First-principles data

We ran r2SCAN on MgLaZnIn2 (I4mm) and found that its resistivity from phonons at 300 K (in the basal plane) is 17.13 μΩ cm, its resistivity from phonons at 300 K (along c) is 50.30 μΩ cm, its electron-phonon coupling constant λ is 0.307 and its electrons' mean free path at 300 K is 11.13 nm. When HfNbCGa (P63mc, No. 186) (on the lattice of HfNbCSn) is calculated with PBEsol, the resistivity from phonons at 300 K (in the basal plane) is 32.64 μΩ cm, the resistivity from phonons at 300 K (along c) is 28.75 μΩ cm, the electron-phonon coupling constant λ is 0.274 and the electrons' mean free path at 300 K is 8.254 nm. When AgY2 (P4/mmm, No. 123) is calculated with r2SCAN, the resistivity from phonons at 300 K (in the basal plane) is 38.48 μΩ cm, the resistivity from phonons at 300 K (along c) is 135.9 μΩ cm, the electron-phonon coupling constant λ is 0.509 and the electrons' mean free path at 300 K is 3.167 nm. We ran r2SCAN on Y2Hf2GeSi (P4mm, No. 99) and found that its resistivity from phonons at 300 K (in the basal plane) is 44.45 μΩ cm, its resistivity from phonons at 300 K (along c) is 139.9 μΩ cm, its electron-phonon coupling constant λ is 0.373 and its electrons' mean free path at 300 K is 4.232 nm. We ran r2SCAN on W2RhCuAl8 (P312, No. 149) and found that its resistivity from phonons at 300 K (in the basal plane) is 89.22 μΩ cm, its resistivity from phonons at 300 K (along c) is 84.04 μΩ cm, its electron-phonon coupling constant λ is 0.558 and its electrons' mean free path at 300 K is 4.479 nm. We ran PBEsol on HfTiCSb (P-6m2, No. 187) (on the lattice of HfZrCSb) and found that its resistivity from phonons at 300 K (in the basal plane) is 24.02 μΩ cm, its resistivity from phonons at 300 K (along c) is 64.60 μΩ cm, its electron-phonon coupling constant λ is 0.603 and its electrons' mean free path at 300 K is 4.115 nm. We ran PBEsol on SrGa2 (P6/mmm) and found that its resistivity from phonons at 300 K (in the basal plane) is 25.63 μΩ cm, its resistivity from phonons at 300 K (along c) is 57.93 μΩ cm, its electron-phonon coupling constant λ is 0.389 and its electrons' mean free path at 300 K is 6.781 nm. We ran PBEsol on ZrTa2SiC2 (P63mc) (on the lattice of ZrTa2AlC2) and found that its resistivity from phonons at 300 K (in the basal plane) is 60.06 μΩ cm, its resistivity from phonons at 300 K (along c) is 74.19 μΩ cm, its electron-phonon coupling constant λ is 0.870 and its electrons' mean free path at 300 K is 2.609 nm. When TaAu (P4/mmm, No. 123) (on the lattice of TaPt) is calculated with r2SCAN, the resistivity from phonons at 300 K (in the basal plane) is 8.640 μΩ cm, the resistivity from phonons at 300 K (along c) is 15.03 μΩ cm, the electron-phonon coupling constant λ is 0.449 and the electrons' mean free path at 300 K is 8.496 nm. When LiAu2ZnAl (P3m1) (on the lattice of MgAu2ZnAl) is calculated with r2SCAN, the resistivity from phonons at 300 K (in the basal plane) is 16.00 μΩ cm, the resistivity from phonons at 300 K (along c) is 10.70 μΩ cm, the electron-phonon coupling constant λ is 0.622 and the electrons' mean free path at 300 K is 8.150 nm. We ran PBEsol on Ti3C2 (R-3c) (on the lattice of Mo3C2) and found that its resistivity from phonons at 300 K (in the basal plane) is 38.26 μΩ cm, its resistivity from phonons at 300 K (along c) is 78.38 μΩ cm, its electron-phonon coupling constant λ is 0.390 and its electrons' mean free path at 300 K is 3.724 nm. We ran r2SCAN on Sc2N (P63mc) and found that its resistivity from phonons at 300 K (in the basal plane) is 35.31 μΩ cm, its resistivity from phonons at 300 K (along c) is 56.67 μΩ cm, its electron-phonon coupling constant λ is 0.318 and its electrons' mean free path at 300 K is 4.322 nm. When TaNi3Al2 (P4/mmm, No. 123) (on the lattice of TaIr3Al2) is calculated with PBEsol, the resistivity from phonons at 300 K (in the basal plane) is 24.52 μΩ cm, the resistivity from phonons at 300 K (along c) is 31.37 μΩ cm, the electron-phonon coupling constant λ is 0.888 and the electrons' mean free path at 300 K is 3.943 nm. When ZrAu5Sb (P4/mmm, No. 123) (on the lattice of ZrPt5Sb) is calculated with r2SCAN, the resistivity from phonons at 300 K (in the basal plane) is 17.84 μΩ cm, the resistivity from phonons at 300 K (along c) is 30.57 μΩ cm, the electron-phonon coupling constant λ is 0.453 and the electrons' mean free path at 300 K is 6.742 nm. When YNi2Al (P63/mmc) (on the lattice of ScNi2Al) is calculated with PBEsol, the resistivity from phonons at 300 K (in the basal plane) is 14.06 μΩ cm, the resistivity from phonons at 300 K (along c) is 20.01 μΩ cm, the electron-phonon coupling constant λ is 0.317 and the electrons' mean free path at 300 K is 7.646 nm. When SrTaN2 (R-3m) (on the lattice of CaTaN2) is calculated with r2SCAN, the resistivity from phonons at 300 K (in the basal plane) is 26.26 μΩ cm, the resistivity from phonons at 300 K (along c) is 33.47 μΩ cm, the electron-phonon coupling constant λ is 0.745 and the electrons' mean free path at 300 K is 4.241 nm.